Computed values

* a Si dangling bond (backed by two O and one Si) with added OH near the interface of SiO2 on Si0.75Ge0.25(110) strained to Si, 1.4 Å into the amorphous SiO2 from interface 1: r²SCAN (remark: one site in one model; shallow levels aren't counted; a lower structure may be missing) stable charge state q for E_F anywhere in the Si₀.₇₅Ge₀.₂₅ band gap 0.00 e